Computed values

r²SCAN+rVV10 predicts that the reaction B-O + HF → B-F + H-O of one molecule with one B-O bond in borophosphosilicate glass with three B and two P to 14 Si (modelled as Si28B6P4O75) (at one 1.37 Å bond picked for a low transition state, with the attacked B bonded to 3 O, and the leaving O to 1 B and 1 Si at an angle of 127° to the bond, with the molecule beside it, before it reacts) (remark: the glass is a bond-switching model) has a distance from the attacked B to the leaving O of 1.37 Å, a distance from the attacked B to the molecule's F of 2.83 Å, a distance from the molecule's F to the transferred H of 0.95 Å and a distance from the leaving O to the transferred H of 3.26 Å.